Computed values

Within RPBE//rev-vdW-DF2, adsorbed H atom on H-precovered Mo(321), precoverage 10.8 × 10¹⁴ cm⁻² (supercell area of 1.67 nm²) (remark: the same calculation in rev-vdW-DF2 missed its lab check on clean surfaces; the clean surface's cell may differ in width) is found to have a change in adsorption energy from the clean surface (positive if weaker) of 0.44 eV.

H2 adsorbed on Ru(0001) precovered with 1.9 dmbd per nm² (1.59 nm² cell, dmbd: 2,3-dimethylbutadiene) was studied in optB88-vdW//rev-vdW-DF2 (remark: the same calculation in rev-vdW-DF2 missed its lab check on clean surfaces; an adsorbed state may be short-lived; it may split as it lands; the clean surface's cell may differ in width), where its change in adsorption energy from the clean surface (positive if weaker) equals 0.14 eV.

Within r²SCAN+rVV10//rev-vdW-DF2, O₂* on Cl-precovered Rh(111), 4.0 Cl nm⁻² (supercell area of 1.01 nm²) (remark: the same calculation in rev-vdW-DF2 missed its lab check on clean surfaces; an adsorbed state may be short-lived; the slab's lower magnetic state isn't used) is found to have a change in adsorption energy from the clean surface (positive if weaker) of 0.22 eV.

Al(CH3)3 adsorbed on Al-terminated θ-CuAl2(001) precovered with 1.6 hfac per nm² (1.83 nm² cell, hfac: hexafluoroacetylacetonate) was studied in r²SCAN+rVV10//rev-vdW-DF2 (remark: the same calculation in rev-vdW-DF2 missed its lab check on clean surfaces; the surface itself rearranges; the clean surface's cell may differ in width), where its change in adsorption energy from the clean surface (positive if weaker) equals 0.00 eV.